First-principles data

Task: estimate the HISS result for carbon on the oxygen site near the interface of a-SiO2 on a-InGaZnO4 (1.7 Å into the a-InGaZnO4 from interface 1) (remark: one site in one model; a metastable level in HSE06; the glass itself may hold the carrier; the same calculation in HSE06 missed its lab check).
Answer: thermodynamic charge-state transition energy (0/-1) measured from the valence band top of amorphous InGaZnO4 3.21 eV

Task: estimate the HSE06 hybrid DFT result for In on Hf's site near the interface of amorphous HfO2 on amorphous InGaZnO4 (2.1 Å into the amorphous HfO2 from interface 1, at a site bonded to 7 O) (remark: one site in one model; a metastable level; this method missed its lab check).
Answer: thermodynamic charge-state transition energy (0/-1) measured from the valence band top of amorphous InGaZnO4 1.32 eV, (0/-1) charge transition level below the CBM of amorphous InGaZnO4 1.31 eV, thermodynamic charge-state transition energy (0/-1) measured from the valence band top of amorphous HfO2 1.00 eV and (0/-1) charge transition level below the CBM of amorphous HfO2 4.56 eV

Q: What does TASK give for C_O with added H near the a-Al2O3/a-InGaZnO4 interface (1.2 Å into the a-InGaZnO4 from interface 1) (remark: one site in one model; one charge is only metastable; the glass itself may hold the carrier; the passivant doesn't stay bonded at the defect; includes a wider rearrangement of the stack; its depth differs with its charge; the same calculation in HSE06 missed its lab check)?
A: The thermodynamic charge-state transition energy (+1/0) measured from the valence band top of amorphous InGaZnO4 is 2.79 eV.